First-principles data

r2SCAN+rVV10 run on CaPbAl4Si4O16 (space group P-3) finished: bulk modulus = 108 GPa
r²SCAN run on Ba2LaBO5 (space group I4/mcm), (111) surface finished: ionization energy = 3.49 eV